Simulation summary

## O at an interstitial site in amorphous In-Ga-Zn oxide (In:Ga:Zn = 1:2:1 at. ratio), at a site where it rests at charge 0 as a peroxide ion, with O bonded to In at 2.11 Å, In at 2.21 Å, and O bonded to Zn at 2.03 Å, Zn at 2.21 Å, In at 2.25 Å
DFT-r2SCAN results
remark: a learned potential made the glass; not checked against measurements, and a related check on crystals missed; the RPA puts such levels lower in energy; one site in one model
transition level (0/2−) below Ec: 0.67 eV

## surface reaction CCCH₂CHC(O)O(ads) + O(ads) → CCCH₂CC(O)O(ads) + OH(ads) on Ir(100)
harmonic transition-state theory on rev-vdW-DF2 results
remark: this method missed its lab check on barriers
log10 of the forward reaction rate per site in s⁻¹ at unit coverages and 200 °C: 1.6
log10 of the forward reaction rate per site in s⁻¹ at unit coverages and 300 °C: 3.7
log10 of the forward reaction rate per site in s⁻¹ at unit coverages and 400 °C: 5.2
log10 of the reverse rate constant in s⁻¹ at 300 °C, per site at unit coverages: 0.6

## monoclinic zirconia (P2₁/c), complex of Zr-site Sr and Zr-site Ge, charge -1, spin 1/2, about C1 symmetry, nucleus: O with 3 Zr at 2.05 to 2.18 Å, 2.72 Å from the atom with the most spin
DD-PBE0 on HSE06 geometries results
remark: this charge is never the stable one
¹⁷O hyperfine coupling (Axx + Ayy + Azz)/3: -2.48 MHz
anisotropic ¹⁷O hyperfine coupling constant b (A∥ = a + 2b): -2.65 MHz
net unpaired spin inside the atomic Voronoi polyhedron: 0.014 electrons

## IrAl (Pm3̄m), I at an interstitial site, iodine in its most stable position, adjacent to 2 Al and 4 Ir, off-site displacement of host Al, uptake from HI with H₂ evolution
r²SCAN+rVV10 on rescaled r²SCAN geometries results
remark: not checked against measurements; the real crystal is probably full of vacancies, unlike this ideal one; the small cell strains the interstitial, raising its energy
solution energy E_sol excluding zero-point energy: 14.32 eV
zero-point-corrected dissolution energy (zero-point term from r²SCAN): 14.36 eV

## amorphous InGaZnO₄ with 6.9 OH/nm², band of the bend of OH bonded to Ga and In (one mode per cell) at the reacting site after the step O-H* + O-SiMe2(NMe2)* → (O)2SiMe2* + HNMe2 (earlier: SiMe2(NMe2)2 binds at O-H and loses NMe2 as HNMe2), 1.2 nm² surface cell
DFT-PBEsol results
remark: such values missed their lab check in r2SCAN+rVV10; one small patch, and a learned potential made the glass; the product may have lower forms
harmonic vibrational frequency: 958 cm^-1

## titanium nitride (TiN) (Fm3̄m), (223) surface, unreconstructed, vicinal to Ti-terminated (111), lowest-energy step-edge termination (PBEsol, midway chemical potentials), least-coordinated atom N with 3 neighbours, 1.3 excess N atoms per period relative to bulk and terraces
LDA on rescaled PBEsol geometries results
remark: not checked against measurements
surface energy σ (chemical potentials midway between the pure elements' limits): 3.87 J/m^2

## zirconium nitride (ZrN) (Fm3̄m), free-standing (100) slab, 2.29 nm thick,, thickness of 10 atomic planes
RPBE on rescaled r²SCAN geometries results
Fermi-level DOS per atom: 0.351 states/(eV atom)

## β-silicon nitride, Si-site vanadium, charge -1, spin 1, about Cs symmetry, nucleus: Si with 4 N at 1.67 to 1.75 Å, 2.96 Å from the atom with the most spin, mean of 2 alike
PBEsol on HSE06 geometries results
remark: the isotropic part lacks core polarization
isotropic hyperfine constant a(²⁹Si): -15.7 MHz
anisotropic part b of the silicon-29 hyperfine interaction (where A∥ = a + 2b): -0.81 MHz

## α-cristobalite SiO2(101) with 4.9 single silanols per nm², band of the torsion of OH bonded to Si (mixed with the skeletal bend at B bonded to three O; one mode per cell) at the reacting site after the step B-O-H* + Hf(NMe2)4 → B-O-Hf(NMe2)3* + HNMe2 (earlier: BCl3 binds at O-H and loses Cl as HCl, then H2O replaces the grafted group's Cl with OH, releasing HCl (twice)), 1.6 nm² cell
rev-vdW-DF2 results
remark: not checked against measurements; the product may have lower forms; less sure, as it couples to atoms that were held
IR intensity per cell from the dynamic dipole normal to the surface: 19 km/mol

## C-type yttrium oxide, Y-site Si, 6-fold O-coordinated Y site, mean distance 2.28 Å, total magnetic moment 0 μB for q = +1 and 1 μB for q = 0
DFT-r2SCAN results
remark: one charge is never the lowest (negative U); such energies were too low in their lab check
vertical optical transition energy for electron ionization at q = 0: 1.62 eV

## clean silver (111) surface, ordered monolayer of the amine C8H19N (R-NH2 → RNH2*, R = octyl), 4.63 molecules per square nanometre, with 1 in the computational cell
rev-vdW-DF2 results
remark: this kind of calculation missed its lab check
d_SAM (top uncoated-surface atom to top adsorbate atom, excl. H): 10.8 angstrom

## amorphous-phase SrTiO₃, reaction Ti-O + NH3 → Ti-NH2 + H-O of one molecule with one Ti-O bond, at one 1.83 Å bond picked as typical, with the attacked Ti bonded to 5 O, and the leaving O to 2 Ti and 2 Sr at angles of 90°, 94° and 129° to the bond, before the molecule comes
r²SCAN+rVV10 results
remark: a learned potential made the glass
Bader charge on Ti at the site of attack: 2.18 e
q_Bader(leaving O): -1.27 e

## hafnium oxide (HfO₂) (Pca2₁), Hf-site La, charge 0, spin 1/2, about C1 symmetry, nucleus: O with 3 Hf at 2.11 to 2.24 Å and 1 La at 2.43 Å, 4.66 Å from the atom with the most spin
r²SCAN on HSE06 geometries results
remark: a lower, rearranged state exists; the electron may be partly the host's own; in a test radical the isotropic part was over 25% off the all-electron value
¹⁷O hyperfine coupling (Axx + Ayy + Azz)/3: -5.16 MHz
anisotropic ¹⁷O hyperfine coupling constant b (A∥ = a + 2b): -4.55 MHz

## HF₂⁻-induced rupture of the Ge–Ge bond in the model germanium cluster GeH₂(OH)-GeH₃ in water with NH₄⁺ present, 3 more waters included explicitly, 1 mol dm⁻³ etchant with its components already associated, proceeds associatively, not by the lowest path found
ωB97M-V/C-PCM//B3LYP-D4 results
remark: this method missed its lab check; rough, as a constrained structure stands in for a saddle; ωB97M-V's barriers for Ge and SiGe are far above those from measured etch rates
Gibbs energy of activation at 25 °C taken as the largest increase from the reactants or any preceding minimum: 135.1 kJ/mol

## Zr-O bond-breaking reaction in aqueous etching of Zr silicate by the F⁻ ion (cluster model Zr(OSiH₃)₂(OH)-OSiH₃), plus 3 explicit H2O, etchant conc. 1 M, route beginning with attachment of the incoming group to the metal
ωB97M-V/C-PCM//B3LYP-D4 results
remark: this method missed its lab check; the change with temperature is unreliable; the metal has fewer neighbors than in many solids, so may react far more easily than its film; the metal may hold too few waters; ωB97M-V's barriers on metals are below measured ones; forms with a further bridge, which can be much lower, were left out
log10 of the Eyring rate constant per bond (s⁻¹) at 80 °C and 1 M etchant: 3.0

## InSb (F-43m) with Si on 3.12% of the In sites (4.5×10²⁰ cm⁻³), periodic array of neutral dopants, at the undoped r2SCAN+rVV10 lattice, no spin-orbit coupling
TASK on r²SCAN geometries results
remark: the same calculation in HSE06 missed its lab check; the Fermi level is uncertain; the sampled k-points may miss some valleys
Fermi level with the valence band maximum set to zero: 1.330 eV
blue shift of the absorption edge: 1.022 eV

## C₂H₄ on clean Ta-terminated θ-TaN(0001), molecularly adsorbed at 1.12 per nm²
RPBE results
remark: the surface is metastable, as it has a lower form
shortest C(adsorbate)-Ta(surface) bond length: 2.30 angstrom

## atomic I adsorbed on Si-terminated MnP-type RhSi(011) (axes b < a < c) precovered with 4.4 PF3 per nm², 1.58 nm² cell
RPBE//rev-vdW-DF2 results
remark: the same calculation in rev-vdW-DF2 missed its lab check on clean surfaces
adsorbate binding energy (negative = attractive): -1.34 eV
ΔE_ads relative to the clean surface (positive = weaker adsorption): 0.57 eV

## O diffusion along the coincidence interface of Ru(0001) with β-Si3N4(0001), coincidence-site match of 25:3 surface cells, θ = 30°, Si₃N₄ strain 2.6%, 2.6%
DFT-PBEsol results
remark: the same calculation in r2SCAN missed its lab check; an idealized interface
oxygen interstitial migration energy in the [21̄1̄0] direction: 1.62 eV
oxygen interstitial migration energy in the [011̄0] direction: 1.62 eV

## the reaction Ta(CH3)3Cl2* → Ta(CH3)3Cl* + Cl* on Si-terminated TaSi2(10-12) precovered with 11.8 Si per nm², 1.53 nm² cell
optB88-vdW//rev-vdW-DF2 results
remark: the same calculation in rev-vdW-DF2 missed its lab check on clean surfaces' barriers; no saddle, as the path falls straight to the products; the top lies below the separated reactants or products
ΔE_max of the proposed path vs. adsorbed reactant: -0.01 eV
top of the proposed energy profile, with the gas-phase reactant as the zero of energy: -0.89 eV

## (001) facet of SnF₄, reaction Sn* + 4 F* + CF3COOH(g) → Sn vacancy + SnF3(CF3COO)(g) + HF(g) at a top Sn atom (originally bonded to 6 F), 1.65 nm² supercell
ωB97M-V//r²SCAN+rVV10 results
remark: r2SCAN+rVV10 missed its lab check on which materials etch
ΔE_overall per atom removed: 4.28 eV

## amorphous oxide of In and Ga in the atomic ratio 1:5, O atom (of a hydroxyl; neighbours Ga at 1.87 Å (which has 4 O), Ga at 2.06 Å (5 O); H at 0.972 Å; 0.97 Å from the defect) at interstitial H (charge +1; as a hydroxyl; nearest metals Ga at 2.4 Å, Ga at 2.5 Å, Ga at 2.6 Å, Ga at 2.8 Å and Ga at 3.1 Å)
r²SCAN ΔSCF results
remark: a learned potential made the glass; includes a lasting rearrangement of the glass; without the cell's charged background, about 0.2 eV higher per unit of positive charge
core-electron binding energy shift ΔCEBE of O 1s from the O mean in the defect-free film: 1.05 eV

## hydroxylated (0001) surface of α-Al₂O₃ with a bridging OH density of 15.3 nm⁻², surface O atom (bonded to H and Al, and to W of the adsorbate; donating 2 H bonds to O; 0.7 Å above the adsorbate-free surface's top heavy atom) beside intact adsorbed WOCl4, at a coverage of 0.73/nm²
r²SCAN ΔSCF on r²SCAN+rVV10 geometries results
remark: its lab check passed, but had no case like this; a bond of the surface opens
O 1s BE (vs. E_vac of the adsorbate-free surface, one-point calibration to experiment): 536.23 eV
O 1s BE shift from the substrate signal: 1.99 eV
O 1s core-level shift excluding final-state screening, relative to the same line of the substrate: 2.48 eV
final-state (screening) contribution to the O 1s binding energy shift from the substrate line: -0.49 eV

## diamond-cubic germanium, complex of a monovacancy and a substitutional N atom, at the measured lattice, charge -3, C3v symmetry, local vibrational mode: the only one, 2-fold degenerate
DFT-HSE06 results
ω_harm (64-site cell, 1 k-point): 567 cm^-1

## Ni₂Al₃ (P3̄m1), S bound to the Ni vacancy, nearest neighbors of S: 7 Al
DFT-r2SCAN results
remark: rough, from a coarse k-mesh
Ω_rel: 9.6 Å^3

## Mg substituting for one Si atom at a depth of 5.0 Å in Ni/Si-terminated NiSi(010), axis convention b < a < c
rev-vdW-DF2 results
remark: this method missed its lab check on pure metals
formation energy of substitutional Mg on the Si site (referenced to the elemental solids): 0.75 eV

## a-InGaZnO (In:Ga:Zn = 2:1:1) with one O atom replaced by Cl, site: O, original neighbors: Ga 1.86 Å, Ga 1.88 Å, Zn 2.10 Å, In 2.14 Å
HISS results
remark: a learned potential made the glass; not checked against measurements; one site in one model
Fermi level, counted upwards from the conduction band minimum, at which the ion takes two electrons and parts into a neutral O vacancy and a distant ion (charge +1): -0.17 eV

## Ru(10-10) with 1.1 F per nm² on its terrace, etch step *RuO2 + *F → RuO2F(g) (the Ru is an adatom, and takes F from the terrace), 0.92 nm² cell
rev-vdW-DF2//r²SCAN+rVV10 results
remark: not checked against measurements; its electronic state is in doubt; r2SCAN+rVV10's magnetism here may be an artefact
ΔE_rxn (to adsorbed products): 0.48 eV

## wurtzite gallium nitride (P6₃mc), complex of F at an interstitial site and F at an interstitial site, charge -2, Cs symmetry, local vibrational mode: the 3rd highest of 3 found about its light atoms, shared by the defect's F and F, in a phonon gap
RPBE at r²SCAN's lattice results
remark: its lab check passed, but had no case like this
ω_harm (72-site cell, 1 k-point): 356 cm^-1

## amorphous-phase ZnSnO₃, one H2O molecule, at one cell's bottleneck, in a ring of 3 Sn, 2 Zn and 5 O atoms, centred 1.67 Å from the nearest atom of the undisturbed glass, closest contact H to O 1.27 Å
r²SCAN on r²SCAN+rVV10 geometries results
remark: not checked against measurements; a learned potential made the glass; bonds of the glass change; for the intact gas, which may also react with the glass; the energy may include a settling of the glass; a lower site may be missing
overall diffusion barrier along the optimal minimum-energy path (MEP) through the glass, referenced to the lowest-energy site: 3.10 eV

## amorphous oxide of In and Zn in the atomic ratio 5:1, O atom (bonded to 3 In; 2.98 Å from the defect) at interstitial H (charge -1; as H on metal; nearest metals In at 1.9 Å, In at 2.0 Å, In at 2.9 Å, Zn at 3.1 Å and Zn at 3.4 Å)
DFT-r2SCAN results
remark: not checked against measurements; a learned potential made the glass; usually not the lowest form at this charge; without the cell's charged background, about 0.2 eV higher per unit of positive charge; with the core hole its sign may differ
O 1s binding energy shift in the initial-state approximation, relative to the O mean in the pristine film: 0.33 eV
initial-state O 1s core-level binding energy shift relative to the same atom in the defect-free structure: 0.05 eV

## wurtzite zinc oxide, Zn vacancy, q = -2
PBEsol (partly with r²SCAN force constants) + T-matrix results
remark: not checked against measurements; the defect's scattering is probably a little low; a charged defect's resonance can depend on the cell's size; a lower structure may have been missed; this charge state may not be the stable one; rough, as an atom is too loosely held to be harmonic
frequency of the lowest phonon-scattering resonance, sharp or broad, determined from scattering phase shifts: 1.3 THz